Calculated properties

r2SCAN meta-GGA predicts that X2 phase yttrium orthosilicate (for T = 600 K) has a phonon frequency at which cumulative κ_lat reaches 50% of the total of 59 cm-1 and a phonon frequency at which cumulative κ_lat reaches 90% of the total of 226 cm-1.